{"formula": "bilayer of α-In2Se3-type In2Te3 (fourfold side down) in AbBcA CaAbC stacking", "case": "stacking written from the bottom layer up, anion sites capitalized", "xc": "LDA", "remark": "not checked against measurements; rough, as the gap is nearly or fully closed; a layer's own planes slip at some shifts, so it may keep its form only by symmetry", "energy above the AbBcA BcCaB stacking [meV per unit cell]": 27.11, "interlayer spacing d (between the facing atomic planes) [Å]": 3.068, "electrostatic potential jump from the vacuum below to the vacuum above [mV]": -1447.7, "rigid-layer shear mode frequency [cm^-1]": 11.3, "ω_LBM (rigid layers) [cm^-1]": 21.2}